α-cristobalite SiO2(101) surface with 4.9 single silanol groups per nm², C atom (in C2H8NSi; bonded to 2 H, N and C) of the adsorbed product of the step O-SiH2(NEt2)* → O-SiH2(NHEt)* + CH2=CH2 (earlier: SiH2(NEt2)2 binds at O-H and loses NEt2 as HNEt2), 0.61 nm⁻² coverage; r2SCAN ΔSCF on r2SCAN+rVV10 geometries (remark: its lab check passed, but had no case like this; the product may have lower forms); C 1s XPS binding energy referred to the vacuum level of the surface before adsorption and calibrated to a single measured peak 291.70 eV